Calculated properties

Within PBEsol, rock-salt PbSe [Fm-3m] (remark: without LO-TO splitting) is found to have a highest Γ-point phonon frequency of 50 cm^-1. When it is measured, the zone-centre TO phonon is 44 cm⁻¹ (300 K).